First-principles data

Task: estimate the MACE-MPA-0 (machine-learned potential) result for antiperovskite Ba3SnO.
Answer: formation energy per atom -1.45 eV atom⁻¹

Q: What does HSE06 hybrid DFT give for Li2Nb2FeRuPb2 [No. 115] (2 + 2 superlattice)?
A: The formation energy per atom is 0.07 eV atom⁻¹.

In experiments on Cu3Sn (ε), the formation enthalpy is -30 kJ/mol, or -0.0777 eV/atom.
Task: estimate the r2SCAN meta-GGA result for Cu3Sn [No. 194].
Answer: formation energy per atom 0.02 eV atom⁻¹

Task: estimate the r2SCAN meta-GGA result for Nb5V5Cr2 [No. 51] (2 + 2 superlattice).
Answer: formation energy per atom 0.10 eV atom⁻¹

Task: estimate the HSE06 hybrid DFT result for Ti2Fe3As2 [No. 160].
Answer: formation energy per atom -0.17 eV atom⁻¹

Task: estimate the RPA@PBEsol result for VRu2Si [Fm-3m] (remark: not the ground state; doubtful: it includes the strain energy of another functional's geometry).
Answer: formation energy per atom -0.57 eV atom⁻¹

Experimentally, BaO2 (I4/mmm) has a formation enthalpy of -628 kJ/mol.
Q: What does r2SCAN meta-GGA give for tetragonal BaO2 [No. 139] (remark: doubtful: two programs disagree under PBEsol)?
A: The formation energy per atom is -2.14 eV atom⁻¹.

Q: What does r2SCAN meta-GGA give for Rh6IrPt [No. 123] (1 + 1 superlattice)?
A: The formation energy per atom is -0.02 eV atom⁻¹.

Task: estimate the r2SCAN meta-GGA result for NaLiTi2S4 [P2/m] (1 + 1 superlattice).
Answer: formation energy per atom -1.60 eV atom⁻¹

Task: estimate the rev-vdW-DF2 result for PdPtTe2 [P-6m2] (2 + 2 superlattice) (remark: doubtful: it includes the strain energy of another functional's geometry).
Answer: formation energy per atom -0.16 eV atom⁻¹

Task: estimate the DFT (PBEsol) result for YNiCuCd [No. 160].
Answer: formation energy per atom -0.21 eV atom⁻¹

Q: What does rSCAN give for ordered RuSi0.5Ge0.5 [No. 166] (4 + 4 superlattice) (remark: doubtful: it includes the strain energy of another functional's geometry)?
A: The formation energy per atom is -0.41 eV atom⁻¹.

Task: estimate the DFT (PBEsol) result for Ti2HfTaC2N2 [No. 8] (1 + 1 superlattice).
Answer: formation energy per atom -1.33 eV atom⁻¹

Task: estimate the DFT (PBEsol) result for Zr3Ta3AlIr [R3] (1 + 1 superlattice).
Answer: formation energy per atom -0.30 eV atom⁻¹

Q: What does TM give for Sc4Au2TlCd [No. 123] (1 + 1 superlattice) (remark: doubtful: it includes the strain energy of another functional's geometry)?
A: The formation energy per atom is -0.51 eV atom⁻¹.

Task: estimate the r2SCAN meta-GGA result for TaNi [No. 51].
Answer: formation energy per atom -0.13 eV atom⁻¹

Task: estimate the OFR2 result for MgTaPt2 [No. 123].
Answer: formation energy per atom -0.75 eV atom⁻¹

Task: estimate the BLYP result for W4B3C3 [No. 38] (1 + 1 superlattice) (remark: doubtful: it includes the strain energy of another functional's geometry).
Answer: formation energy per atom 0.31 eV atom⁻¹

Task: estimate the PET-OMat-S (machine-learned potential) result for NbAlCo4 [No. 216] (1 + 1 superlattice).
Answer: formation energy per atom -0.24 eV atom⁻¹

Task: estimate the WC result for Al2PBi [No. 166] (remark: doubtful: it includes the strain energy of another functional's geometry).
Answer: formation energy per atom -0.12 eV atom⁻¹

Task: estimate the MS2 result for AlVO4 [No. 227] (remark: doubtful: it includes the strain energy of another functional's geometry).
Answer: formation energy per atom -2.44 eV atom⁻¹

Task: estimate the DFT (PBEsol) result for AgAuZnGeTe4 [No. 82] (1 + 1 superlattice).
Answer: formation energy per atom -0.11 eV atom⁻¹

Task: estimate the r2SCAN meta-GGA result for a 2D slab of CoSe (remark: doubtful: it includes the strain energy of another functional's geometry).
Answer: formation energy per atom -0.10 eV atom⁻¹

Q: What does DFT (PBEsol) give for Co2NiCuAl2In2 [Pm] (2 + 2 superlattice)?
A: The formation energy per atom is -0.21 eV atom⁻¹.

Task: estimate the PET-OMat-S (machine-learned potential) result for NiGe [P6/mmm].
Answer: formation energy per atom -0.23 eV atom⁻¹

Q: What does HSE06 hybrid DFT give for ScSe2 [No. 129] (remark: doubtful: it includes the strain energy of another functional's geometry)?
A: The formation energy per atom is -1.42 eV atom⁻¹.

Q: What does DFT (PBEsol) give for Ti3NbCu2 [P4/mmm]?
A: The formation energy per atom is -0.02 eV atom⁻¹.

Task: estimate the DFT (PBEsol) result for BaCuSb [P63/mmc].
Answer: formation energy per atom -0.71 eV atom⁻¹

Task: estimate the DFT (PBEsol) result for HfTiFe3As2 [R3m] (2 + 2 superlattice).
Answer: formation energy per atom -0.57 eV atom⁻¹

Q: What does DFT-LDA give for HfGa2 [No. 191] (remark: doubtful: it includes the strain energy of another functional's geometry)?
A: The formation energy per atom is -0.36 eV atom⁻¹.

Task: estimate the AM05 result for ordered Mg0.5Zn1.5CoSn [No. 156] (remark: doubtful: it includes the strain energy of another functional's geometry).
Answer: formation energy per atom -0.06 eV atom⁻¹

Task: estimate the r2SCAN meta-GGA result for TiMnV4Mo2 [No. 47] (1 + 1 superlattice).
Answer: formation energy per atom -0.02 eV atom⁻¹